Computed values

## In adatom on free-standing monolayer 2H-MoTe2
rev-vdW-DF2 results
remark: not checked against measurements
binding energy of the free neutral atom to the sheet (positive if bound): 1.23 eV

## adsorbed Au atom (Au_ad) on free-standing monolayer 1T-SnSe2
r²SCAN+rVV10 results
remark: not checked against measurements
binding energy of the free neutral atom to the sheet (positive if bound): 2.59 eV